Simulation summary

[GGA-PBE] LaNi2Ge2 (I4/mmm), -1% [001] uniaxial strain: electronic DOS in a window of about ±0.2 eV centered on the Fermi energy = 0.768 states/eV per atom
[WC] TaVW2 (Pmmm): electronic DOS in a window of about ±0.2 eV centered on the Fermi energy = 0.905 states/eV per atom, mean magnitude of the group velocity on the Fermi surface = 4.988 10⁵ m/s
[GGA-PBEsol] WVS4 (P-6m2), [0001], [11-20] shear strain component = +4.5%: electronic DOS in a window of about ±0.2 eV centered on the Fermi energy = 0.421 states/eV per atom, spin polarization around the Fermi energy = -22.65 %, largest on-site spin moment = 0.412 μ_B
[r²SCAN] FeB-type YNi: electronic DOS in a window of about ±0.2 eV centered on the Fermi energy = 0.674 states/eV per atom
[GGA-PBE] Fe3Pt2Co3 (P-4m2), +1% biaxial strain in the (001) plane: electronic DOS in a window of about ±0.2 eV centered on the Fermi energy = 0.994 states/eV per atom, spin polarization around the Fermi energy = -62.68 %, largest on-site spin moment = 2.799 μ_B, elastic strain energy = 1.609 meV/atom, direction-averaged in-plane stress σ_ip (positive for tension) = 2.204 GPa
[r²SCAN+rVV10] SnPb2CGe2 (I-4m2): electronic DOS in a window of about ±0.2 eV centered on the Fermi energy = 0.231 states/eV per atom
[WC] Ta3C2 (P63/mmc): electronic DOS in a window of about ±0.2 eV centered on the Fermi energy = 0.577 states/eV per atom
[r²SCAN] tantalum mononitride (P63/mmc): electronic DOS in a window of about ±0.2 eV centered on the Fermi energy = 0.208 states/eV per atom